InGaAl2Sb2As2 (space group Cm); r²SCAN; mean interatomic distance between arsenic and its 4 nearest neighbouring atoms: 2.522 Å; mean interatomic distance between antimony and its 4 nearest neighbouring atoms: 2.699 Å
BaCoCuP2 (space group I-4m2, No. 119); SevenNet-l3i5 (machine-learned potential); bulk modulus B_0: 82 GPa
CrIrTe (space group Cmcm); HSE06+D3(BJ); lowest ω_opt(Γ) (< 0 if imaginary): 87.05 cm^-1
B4P2AsSb (space group Pmm2, No. 25), at a pressure of 20 GPa; r²SCAN; mean atomic volume: 12 Å³/atom
KNa2P (space group Immm, No. 71); LDA; mean atomic volume: 22 Å³/atom
IrIn2 (space group P4/mmm, No. 123); SevenNet-l3i5 (machine-learned potential) (remark: doubtful: it relaxed to a cell whose proportions differ from the given one's by over 8%; without LO-TO splitting); top zone-centre optical mode: 172 cm^-1
NaRhF6 (space group R-3, No. 148); AM05; mean density of states in a window of roughly ±0.2 eV centred on E_F: 0.894 states/eV per atom; degree of spin polarisation around E_F: -99.96 %; largest local spin magnetic moment μ_spin: 1.117 Bohr magnetons
MgZn4SSe4 (space group I-4m2, No. 119), +2% uniaxial deformation along [001], cell otherwise fixed; HSE06; calculated minimum vertical band gap: 2.571 eV; strain energy E_s: 2.428 meV/atom; tension-positive uniaxial stress: 1.671 GPa